## CuAl0.893B0.107Se2 (space group I-42d), random alloy
r2SCAN results
avg. NN spacing (Al–Se): 2.40 Å
avg. NN spacing (B–Se): 2.13 Å

## TiTe1.476Se0.524 (space group P-3m1), random alloy
r2SCAN+rVV10 results
avg. NN spacing (Ti–Te): 2.77 Å
avg. NN spacing (Ti–Se): 2.55 Å

## Y$_{0.125}$Sc$_{0.875}$VO$_4$ (space group I4$_1$/amd), random-alloy phase
r2SCAN results
avg. NN spacing (Sc–O): 2.25 Å
avg. NN spacing (Y–O): 2.34 Å

## SrGe$_{0.875}$Si$_{0.125}$O$_3$ (space group C2/c), random-alloy phase
r2SCAN results
avg. NN spacing (Si–O): 1.64 Å
avg. NN spacing (Ge–O): 1.76 Å